DFT-PBEsol predicts that BaSr2Ga3Sn3H3 (R3, no. 146) has a volume of 21.9 A^3/atom.